Simulation summary

- hexagonal HfSTe in P6_3mc: optB86b-vdW (remark: doubtful) DOS within ~0.2 eV of EF 0.281 states/eV per atom